Q: What does GGA-PBEsol give for Mo<sub>3</sub>Al<sub>5</sub> (space group P4/mmm, No. 123)?
A: The N(E) within ~0.2 eV of E<sub>F</sub> is 0.694 states/eV per atom.

Q: What does revTPSS give for Ca<sub>2</sub>ScNbO<sub>6</sub> (space group P4/mmm, No. 123)?
A: The calculated band gap is 1.4 eV.

Q: What does PW91 give for cubic BaF2 (space group Fm-3m) (-1% biaxial strain in the (110) plane)?
A: The strain-induced change in total energy is 1.535 meV atom⁻¹ and the average of the two in-plane principal stresses (tension taken as positive) is -0.943 GPa.

Q: What does r²SCAN give for In<sub>3</sub>NTe<sub>3</sub> (space group P-62m, No. 189) (on the lattice of Sc3NTe3)?
A: The N(E) within ~0.2 eV of E<sub>F</sub> is 0.444 states/eV per atom.

Task: estimate the GGA-PBE result for Co<sub>2</sub>PdPtCu<sub>4</sub> (space group P4mm, No. 99).
Answer: atomic volume 13 Å³ per atom

Q: What does GGA-PBEsol give for MgMn6Sn6 (space group P6/mmm) (-0.5% biaxial strain in the (0001) plane)?
A: The net spin moment is 1.0 μ_B/atom.

Q: What does GGA-PBE give for CuAu-ordered GaAs<sub>0.5</sub>Sb<sub>0.5</sub> (space group P-4m2, No. 115) (+1.5% uniaxial strain along [001]) (remark: doubtful)?
A: The average Poisson strain is -0.371 %.

Task: estimate the HSE06@PBE result for In<sub>2</sub>AlGaO<sub>6</sub> (space group R3, No. 146).
Answer: calculated band gap 3.4 eV